DFT results

Calculations on CdZn$_{2}$S$_{3}$ (space group I$\bar{4}$m2, no. 119) (-1% biaxial strain in the (001) plane) with GGA-PBE yield a lattice constant a of 3.909 Å, a lattice constant c of 17.17 Å, a density of 4.296 g/cm³, a mean distance to the nearest neighbour of 2.394 Å, a shortest distance from Zn to its first shell of neighbours of 2.364 Å and a longest distance from Zn to its first shell of neighbours of 2.370 Å.
Calculations on Ge2SeTe (space group Cm) (Cm order with 50% unlike pairs) with r²SCAN yield a lattice constant a of 13.68 Å, a lattice constant b of 4.064 Å, a lattice constant c of 11.89 Å, a density of 5.659 g/cm³ and a mean distance to the nearest neighbour of 2.667 Å.